First-principles data

Task: estimate the r2SCAN result for the (010) surface of cementite-type Co3C (Co termination above CoC).
Answer: outward relaxation of surface Co atoms relative to the slab center -0.06 Å

Task: estimate the HSE06 result for the (10-12) surface of trigonal V2HfBaO8 (P-3m1) (O termination above O, from the bulk band edges).
Answer: E_vac − E_VBM 8.42 eV

Q: What does r2SCAN give for one barium and one tantalum atom with their lattice sites swapped in trigonal Ta2BaO6 (P-31m) (charge: 0) (remark: ends as another defect, in which an exchanged atom lies far from the site that it was given)?
A: The close anti-site pair energy is 5.97 eV.

Task: estimate the r2SCAN result for the (201) surface of CuO (P42/mmc) (ending in O over Cu, from the bulk band edges).
Answer: E_vac − E_VBM 5.92 eV
In the lab, CuO (C2/c) shows an ionisation energy of 5.34 eV (photoemission threshold).

Q: What does r2SCAN+rVV10 give for rhombohedral PaHTeI (R3m)?
A: The E_exfol is 20.2 meV Å⁻², the E_exfoliation is 72 meV/atom, the monolayer density of states at the Fermi level is 0.55 per eV per atom and the ΔV_vac across the monolayer is 1.13 eV.

Q: What does r2SCAN with HSE06 band edges give for a V_Ba center in cubic NbGaBa2O6 (Fm-3m)?
A: The photoluminescence linewidth at 300 K for recombination of a conduction-band electron with the defect in charge state -1 is 0.59 eV.

Q: What does r2SCAN+rVV10 give for TlIn2TaCl8 (P-1)?
A: The E_hull is 69 meV/atom, the cohesive energy per atom is 3.56 eV atom⁻¹, the ρ_calc is 4.22 g/cm³ and the formation energy E_f calculated with spin–orbit coupling (SOC) is -1.330 eV atom⁻¹.

Task: estimate the r2SCAN result for the (10-10) surface of CaZn2F6 (P-31m) (ending in half a plane of CaF2 over Zn, from the bulk band edges).
Answer: E_vac − E_CBM 2.62 eV

Q: What does r2SCAN with HSE06 band edges give for N on S's site in ZnAlAsS (R3m) (in the growth that favours it most)?
A: The formation energy (charge 0, Fermi level at VBM) is 3.14 eV and the formation energy (charge -1, Fermi level at VBM) is 3.22 eV.

Q: What does r2SCAN with HSE06 band edges give for a Ho_Ga center in monoclinic ordered Ga0.25Al0.75N (Cm) (in the growth that favours it most)?
A: The formation energy (charge +1, Fermi level at VBM) is 1.64 eV and the formation energy (charge 0, Fermi level at VBM) is 2.01 eV.

Q: What does r2SCAN with HSE06 band edges give for a V_Rh center in tetragonal TaRhSr2O6 (I4/m) (remark: further charges may be stable)?
A: The unpaired-electron count n_unp at a net charge of -2 is 1 and the unpaired-electron count n_unp at a net charge of -3 is 0.00.

Q: What does r2SCAN with HSE06 band edges give for K on Ba's site in Ba2Bi2O5 (P21/c) (in the growth that favours it most)?
A: The formation energy (charge -1, Fermi level at VBM) is 1.46 eV.

Q: What does r2SCAN with HSE06 band edges give for a Li_Sr center in delta′-SrSiO3 (P21/c) (site 4e at 0.22 0.1 0.13) (remark: further charges may be stable)?
A: The trap level E_t − E_v (0/-) is 1.59 eV and the trap depth E_c − E_t (0/-) is 4.92 eV.

Q: What does r2SCAN give for a V_As^0 center in NiAs-type TiAs (As-rich)?
A: The E_f (unrelaxed) is 4.19 eV and the total moment difference (final − initial) is 0.0 μB.

Q: What does r2SCAN give for the (101) surface of MgHgSi2As4 (I-4) (ending in half a plane of Hg over As, from the bulk band edges)?
A: The E_vac − E_CBM is 4.02 eV.

Task: estimate the r2SCAN with HSE06 band edges result for a S_F center in rhombohedral AlF3 (remark: further charges may be stable).
Answer: zero-phonon line for hole capture in charge state -1 6.50 eV, Franck-Condon shift d_FC for capture of a hole by a center of charge -1 1.47 eV, average phonon energy for hole capture in charge state -1 70 meV, lower limit of the Huang-Rhys parameter for hole capture at q = -1 21.0, classical hole capture barrier from the configuration coordinate diagram (initial charge -1) 4.31 eV and vertical emission energy for radiative hole capture by the -1 state 5.03 eV

Q: What does r2SCAN+U+rVV10 give for the (11-22) surface of CdI2-type TiCl2 (P-3m1) (ending in half a plane of Cl over Ti, 2 Cl and Ti)?
A: The μ_loc (topmost Ti atoms) is 1.50 μB.

Q: What does r2SCAN+rVV10 with HSE06 band edges give for O on Br's site in K2SeBr6 (P4/mnc) (site 4e at 0 0 0.24)?
A: The trap level E_t − E_v (0/-) is 1.17 eV and the trap depth E_c − E_t (0/-) is 1.30 eV.

Task: estimate the r2SCAN with HSE06 band edges result for a S_i center in trigonal ScCuS2 (P3m1) (in the growth that favours it most) (remark: further charges may be stable).
Answer: formation energy (charge 0, Fermi level at VBM) 2.46 eV, formation energy (charge -1, Fermi level at VBM) 4.70 eV and formation energy (charge -2, Fermi level at VBM) 5.72 eV

Task: estimate the r2SCAN result for the (110) surface of PdGa5 (I4/mcm) (ending in half a plane of Ga over Ga).
Answer: E_surf 0.77 J m⁻²

Q: What does PBE0 give for the F_i–F_i center in alpha-quartz SiO2 (remark: the host may rearrange around F_i–F_i(0))?
A: The trap level E_t − E_v (0/2-) is 3.75 eV.

Q: What does r2SCAN give for the (100) surface of orthorhombic Sn2IF3 (Cmcm) (Sn2IF3 termination above Sn2IF3)?
A: The outward relaxation of surface Sn atoms relative to the slab center is -0.16 Å, the outward relaxation of surface F atoms relative to the slab center is -0.02 Å and the outward relaxation of surface I atoms relative to the slab center is -0.13 Å.

Task: estimate the r2SCAN result for the V_O–V_O center in ZnO (remark: v_O–v_O(+4) may not be converged).
Answer: E_b for (V_O-V_O)^4+ from V_O^2+ + V_O^2+ (energy released on pairing) -1.45 eV

Q: What does r2SCAN give for Ti5O2 (C2/c)?
A: The mean atomic volume is 12.9 A^3/atom.